DFT results

formula & space group & case & theory & remark & result \\
\hline
third transition state in the aqueous cleavage of the In-O bond of In(OH)2(H2O)-OZn(OH)(H2O)2 (a cluster model of an oxide of In, Ga, Zn or Sn, such as IGZO or ITO) by HF & - & 3 further explicit waters, etchant at 1 mol/L, a path on which the metal first binds the new group; at this point: In-O breaks & ωB97M-V/SMD//B3LYP-D4 & - & WBI of the In–O bond to the leaving group 0.05; partial charge on the central In from IAO population analysis 1.65 e; IAO atomic charge on the departing O atom -0.85 e \\
one rhenium atom on a free-standing graphene sheet with a double-vacancy defect & - & - & HSE06+rVV10 on r2SCAN+rVV10 geometries & the same calculation in r2SCAN+rVV10 missed its lab check & energy of the lowest-energy site referenced to the adatom on the pristine sheet -8.17 eV; energy at the through-sheet saddle point with respect to an adatom on the defect-free sheet -6.69 eV \\
elementary step CH2CO* + * → CHCO* + H* on Ru(10-15) & - & - & harmonic transition-state theory on rev-vdW-DF2 & this method missed its lab check on barriers & log10 of the forward rate coefficient in s⁻¹ at 200 °C 9.6; log10 of the forward rate coefficient in s⁻¹ at 300 °C 10.2; log10 of the forward rate coefficient in s⁻¹ at 400 °C 10.7; lg(k_rev/s⁻¹) at 300 °C, site-normalised, unit coverages 5.4; log₁₀ of the surface reaction probability per collision from the gas phase at 300 °C 0.0 \\
silicon carbide (SiC) & P63mc, no. 186 & B_C at a single Shockley stacking fault (1SSF) of type (4,2) on (0001), 6H, Zhdanov sequence towards the Si face, q = -1 & r²SCAN & not checked against measurements & dopant segregation energy at the site closest to the fault plane, taken from the side of the polar fault with the lower dopant energy, negative values meaning segregation is favored -0.041 eV \\
α-cristobalite SiO2(101) surface with 4.9 single silanol groups per nm² & - & band of the Si-O stretch of O bonded to Hf and Si (mixed with the Hf-O stretch of O bonded to Hf and Si; one mode per cell) at the reacting site after the step Hf-O-H* + ZrCl4 → Hf-O-ZrCl3* + HCl (earlier: HfCl4 binds at O-H and loses Cl as HCl, then H2O replaces the grafted group's Cl with OH, releasing HCl (three times)), cell area 1.6 nm² & rev-vdW-DF2 & the product may have lower forms & d_avg of the bonds involved in the stretching mode 1.630 Å \\
RhF6 adsorbed on Rh(111) & - & - & detailed balance with unit sticking on r2SCAN+rVV10//rev-vdW-DF2 & the same calculation in rev-vdW-DF2 missed its lab check on binding energies; the energy of spin polarization is rev-vdW-DF2's; the slab's lower magnetic state isn't used & log10 of the rate constant for desorption in s⁻¹ at 200 °C -33.8; log10 of the rate constant for desorption in s⁻¹ at 300 °C -25.2; log10 of the rate constant for desorption in s⁻¹ at 400 °C -19.2 \\
transition state of the gas-phase protolysis MoH2Cp2 + CH3OH → MoH(CH3O)Cp2 + H2 & - & reaction path with spin multiplicity 1 & ωB97X-D3(BJ) & - & r(Mo–H) for the bond being broken 2.43 Å; Mayer bond index of the breaking Mo···H bond 0.39; r(H–O) for the bond being broken 1.21 Å; Mayer bond index of the breaking H···O bond 0.38; length of the developing molybdenum–oxygen bond 2.60 Å; BO_Mayer(Mo–O) of the forming bond 0.32 \\
silicon (Si) & - & interstitial hafnium atom, charge 0, spin 1, about C3v symmetry, nucleus: Hf with 10 Si at 2.47 to 2.82 Å, part of the defect and with the most spin & PBEsol on HSE06 geometries & hardly checked against measurements for such a metal; the ground state is unsure; sensitive to the k-mesh; rough, as it's sensitive to the k-mesh; the orbital term is left out, and may be large; the isotropic part lacks core polarization & Hf-177 isotropic HFCC -1.95 MHz; dipolar ¹⁷⁷Hf hyperfine coupling constant T (A∥ = a_iso + 2T) -1.54 MHz \\
bare CoSi2(111) slab whose topmost trilayer is Si–Co–Si & - & surface Si atom (bonded to 3 Co and 3 Si, and to F of the adsorbate; 0.1 Å above the adsorbate-free surface's top heavy atom) beside reacted hexafluorobutadiene (split into C4F5 (on Co and Si) and F (on Si)), θ = 0.91 nm⁻² & PBEsol ΔSCF on r2SCAN+rVV10 geometries & its lab check passed, but had no case like this; other products may be lower & Si 2p3/2 BE (vs. EF, one-point calibration to experiment) 99.96 eV; silicon 2p3/2 core-electron binding energy shift (ΔCEBE) from the same level in the substrate 0.38 eV \\
molybdenum (Mo) & Im-3m, no. 229 & substitutional Ge (Mo site) at the 1/2⟨111⟩ dislocation of edge character, dislocation with b = 1/2⟨111⟩ lying along ⟨112⟩ in the (110) slip plane, defect–image distance 7.7 Å along the line & RPBE on PBEsol geometries & the same calculation in r2SCAN missed its lab check in other metals & Eb to the dislocation, positive if attractive 0.87 eV \\
freestanding Hf0.5Zr0.5O2 membrane with (001) faces and 6 cation layers, derived from the polar oIII polymorph (Pca2_1) & - & polarization along c, alternating Hf and Zr planes, 1 F⁻ adsorbed on the positive surface and as many H⁺ on the negative surface per 26 Å² cell & HSE06 on r2SCAN+rVV10 geometries & this method missed its lab check; sensitive to the arrangement of H; the k-mesh can miss a band edge & IP (bulk VBM, P⁺ surface) 7.49 eV; bulk-referenced IP on the negative side of the polarization 7.43 eV \\
IGZO (InGaZnO4) & P2/m, no. 10 & defect pair of tin incorporated on the gallium sublattice and nitrogen incorporated on the oxygen sublattice, Ga and Zn ordered in rows, charge +1, spin 1/2, on the O site with 2 Ga and 2 Zn at a mean 2.03 Å, about C1 symmetry, nucleus: N with 1 Ga at 1.92 Å, 1 Zn at 1.98 Å and 1 Sn at 2.03 Å, part of the defect and with the most spin & HSE06 & - & ¹⁴N A-tensor eigenvalue of smallest magnitude -8.43 MHz; nitrogen-14 hyperfine interaction tensor eigenvalue with the middle absolute value -8.97 MHz; principal ¹⁴N hyperfine coupling constant of largest magnitude 108 MHz; core spin-polarisation contribution to the ¹⁴N Fermi contact term -39.8 MHz \\
gas-phase reaction ZrH(NMe2)3 → ZrH(NMe2)2 + NMe2 & - & - & a collision-limit estimate on PBE0-D3(BJ) & not checked against measurements & upper limit of log10 k∞ (k∞ in s⁻¹) at 200 °C -20.4; upper limit of log10 k∞ (k∞ in s⁻¹) at 300 °C -13.4; upper limit of log10 k∞ (k∞ in s⁻¹) at 400 °C -8.5 \\
substitutional Al on Sc sites at the Al3Sc(111)/O-terminated α-quartz SiO2(0001) coincidence interface & - & Γ = 1/0.87 nm⁻² (antisite atoms), 3:4 surface-cell registry, azimuthal rotation 30°, SiO2 strained 1.7% and 1.7% & PBEsol & not checked against measurements; an idealized interface, with no sites tried inside the SiO2; the partner has distorted; a lower structure may exist; the antisite atom relaxes over 1 Å off that site & solute segregation energy to the energetically preferred site from a substitutional site in bulk Al3Sc (negative if bound) -0.93 eV \\
amorphous mixed oxide of indium, gallium and zinc in the atomic proportions 1:1:4 & - & In atom (bonded to 6 O; 3.64 Å from the defect) at an O vacancy holding one H (charge +1; as H on metal; the missing O was bonded to 1 Ga and 2 Zn; nearest metals Zn at 1.9 Å, Ga at 1.9 Å, Zn at 2.3 Å, Zn at 3.5 Å and In at 3.6 Å) & r²SCAN & such values missed their lab check, which had only other elements; a learned potential made the glass & quadrupole coupling constant C_Q of ¹¹⁵In -154 MHz; ηQ 0.02 \\
β-Si3N4(0001) (6.0 NH2/nm², 6.0 NH/nm²) & - & Si atom (in H7HfIN3Si; bonded to 2 H, N and I) of the adsorbed product of the step Hf-N-H* + SiH2I2 → Hf-N-SiH2I* + HI (earlier: HfCl4 binds at N-H and loses Cl as HCl, then NH3 replaces the grafted group's Cl with NH2, releasing HCl (three times)), θ = 0.67 nm⁻² & PBEsol ΔSCF on r2SCAN+rVV10 geometries & not checked against measurements; the product may have lower forms & binding-energy shift ΔEB of the Si 2p3/2 level from that of Si bound to 2 H and 2 I in gaseous SiH2I2 -3.06 eV \\
amorphous In-Ga oxide (In:Ga = 3:1) & - & O atom (bonded to 4 In; 3.81 Å from the defect) at interstitial H (charge +1; as a hydroxyl; nearest metals In at 2.6 Å, In at 2.7 Å, In at 2.8 Å, Ga at 2.9 Å and In at 3.5 Å) & HSE06 on r2SCAN geometries & such values missed their lab check; a learned potential made the glass & ¹⁷O NMR quadrupolar coupling parameter C_Q 2.16 MHz \\
clean W(110) surface & - & reaction [C5H7O2]* + Mo(PhEt)2 → [C5H7O2]Mo(PhEt)* + PhEt (Mo(PhEt)2 = bis(ethylbenzene)molybdenum) at a full inhibitor layer of acetylacetone (enol) (bound by Hacac → C5H7O2* + ½ H2; 2.7 per nm²), at a gas pressure of 10 Pa, in a 1.48 nm² simulation cell & transition-state theory on optB88-vdW//r2SCAN+rVV10 & not checked against measurements; from a constrained structure, not a true saddle; the constraint may raise the top; with estimated vibrations & base-10 logarithm of the unimolecular rate constant from the adsorbed state in s⁻¹ at 250 °C -19.3 \\
F interstitial located at the Sigma 5 (210)[001] symmetric tilt boundary in L12-ordered Al3Sc & - & solute concentration at the boundary of 1 atom/1.12 nm² & RPBE & not checked against measurements & ΔW_sep per solute atom (Rice-Wang), solute at the most stable site of either fracture surface, negative for embrittlement -1.57 eV \\
thermal ALD of RuSi on Ru/Si-terminated CsCl-type RuSi(110) from Ru(acac)2(CO)2, then Si3H8 & - & doses: 10 Pa for 2 s then 100 Pa for 10 s, with 5 s purges, acac: acetylacetonate & a mean-field microkinetic model on r2SCAN+rVV10//rev-vdW-DF2 (worse than guessing on published processes) & this model missed its lab check; the model has no sink for the precursor's carbon, so any that stays limits growth; saturation is unsure, as dense layers rebuild the surface; no growth of RuSi, with solid SiO2 favoured; that may be false, as this functional puts deposition too far uphill; not yet steady & net number of Ru atoms deposited per unit area per cycle at 100 °C 0.00 atoms/nm²; net number of Si atoms deposited per unit area per cycle at 100 °C 0.0064 atoms/nm² \\
free-standing HfO2 slab (parent phase: tetragonal P42/nmc, orientation: (110), cation layers: 7) & - & orientation given in the axes of a 3.6 × 3.6 × 5.2 Å cell, both faces clean, constrained to its original symmetry & r2SCAN+rVV10 & not checked against measurements; keeps its phase only while its symmetry is held & average net cation charge from Bader analysis in cation layer 1 from the surface, mean of both surfaces 2.59 e; average net cation charge from Bader analysis in cation layer 2 from the surface, mean of both surfaces 2.67 e; average net cation charge from Bader analysis in cation layer 3 from the surface, mean of both surfaces 2.67 e; average net cation charge from Bader analysis in cation layer 4 from the surface, mean of both surfaces 2.66 e \\
gaseous AlH2F & - & - & HSE06-D3(BJ)//r2SCAN+rVV10 & only r2SCAN+rVV10 has a lab check's verdict & E(dimer) − 2E(monomer), per dimer -1.93 eV \\
third intermediate in the aqueous cleavage of the Si-O bond of Si(OSiH3)F2-OSiH3 (a cluster model of SiO2) by NH2OH (by its O) & - & 3 further explicit waters, etchant at 1 mol/L, associative path; at this point: adduct & B3LYP-D4/C-PCM & - & Si(central)–O(leaving) bond length 1.738 Å \\
gas-phase dissociative ionization e⁻ + SiF3(NMe2) → SiF2(NMe2) + F⁺ + 2 e⁻ & - & - & r2SCAN-D4//ωB97X-D3(BJ) & not checked against measurements & thermochemical threshold Eth(0 K) 24.31 eV \\